Formula, Case, Functional, Remark, log10 of the uptake selectivity for W(110) over SiO2 (ratio of rates) at 150 °C, log10 of the uptake selectivity for W(110) over SiO2 (ratio of rates) at 250 °C
bare W(110) versus amorphous SiO2 with 4.1 OH per nm², "initial uptake of trimethylaluminium after the inhibitor (dimethylamino)trimethylsilane (100 Pa; a layer with a one-molecule gap in each cell wherever it stays), precursor at 10 Pa", transition-state theory on r2SCAN+rVV10 (no better than guessing on published processes), "this method missed its lab check on sticking probabilities; first steps on ideal surfaces, not a film's selectivity; one patch of a glass that a learned potential made; the slab has a lower form; this approach missed its lab check on selectivity; uptake on SiO2 is rough; uptake on W(110) may be too high", 2.6, 3.3